Calculated properties

## CaIn$_{3}$ (P6$_{3}$/mmc), neutral V$_{\mathrm{Ca}}$, 24-atom supercell
r²SCAN+SOC results
density of states within about 0.4 eV of the Fermi level: 0.508 states/eV per atom

## delafossite PdCoO$_{2}$ (R$\bar{3}$m), Ga$_{\mathrm{Pd}}$, on 1 of 7 sublattice sites
PBEsol results
density of states within about 0.4 eV of the Fermi level: 0.284 states/eV per atom

## PdNi$_{5}$Se$_{8}$ (I$\bar{4}$m2)
HSE12 results
density of states within about 0.4 eV of the Fermi level: 0.372 states/eV per atom

## LaAg$_{2}$Sn$_{2}$ (P4/nmm), In$_{\mathrm{Sn}}$ (4-fold site), x_In = 25%
vdW-DF-cx results
density of states within about 0.4 eV of the Fermi level: 0.399 states/eV per atom

## LaZn$_{3}$Ge (Fmm2)
r2SCAN results
density of states within about 0.4 eV of the Fermi level: 0.258 states/eV per atom
shear modulus (Hill average): 54.47 GPa
Young's modulus (Hill average): 133.5 GPa
Poisson's ratio (Hill average): 0.226
longitudinal speed of sound in a polycrystal: 4.679 km/s
transverse speed of sound in a polycrystal: 2.784 km/s

## LaPtGa$_{2}$Al$_{4}$ (P4/mmm)
rMS-RPBEl results
density of states within about 0.4 eV of the Fermi level: 0.215 states/eV per atom

## Ti5Nb2Au (I4/mmm), Zr substituting for Ti (next to 8 Ti), 1 in 20
r2SCAN results
density of states within about 0.4 eV of the Fermi level: 1.396 states/eV per atom

## WMo2SnS8 (P-6m2), neutral S vacancy (site 1 of 4), 48-atom cell
rVV10 results
density of states within about 0.4 eV of the Fermi level: 0.127 states/eV per atom

## HfNi$_{4}$Al$_{3}$ (R$\bar{3}$m)
r²SCAN+rVV10 results
density of states within about 0.4 eV of the Fermi level: 0.499 states/eV per atom

## ordered Zr$_{0.125}$Ti$_{0.875}$Se (Cm)
GFN1-xTB (tight binding) results
density of states within about 0.4 eV of the Fermi level: 3.153 states/eV per atom

## Sr$_{3}$MgIn (C2/c), Si$_{\mathrm{In}}$, on 1 of 6 sublattice sites
r2SCAN results
density of states within about 0.4 eV of the Fermi level: 0.656 states/eV per atom

## omega-titanium
PBEsol results
density of states within about 0.4 eV of the Fermi level: 1.155 states/eV per atom

## Ta$_{2}$PdC (R$\bar{3}$m)
PBEsol results
density of states within about 0.4 eV of the Fermi level: 0.545 states/eV per atom

## Ga$_{2}$NAs (Pm), O$_{\mathrm{N}}$ (site 3 of 3), on 1 of 6 sublattice sites
PBEsol results
density of states within about 0.4 eV of the Fermi level: 0.142 states/eV per atom

## Ca$_{3}$Mg$_{2}$Al (Cmmm), neutral V$_{\mathrm{Al}}$, 36-atom supercell
HISS results
density of states within about 0.4 eV of the Fermi level: 0.555 states/eV per atom

## SnGe8C (Cm)
BLYP results
density of states within about 0.4 eV of the Fermi level: 0.094 states/eV per atom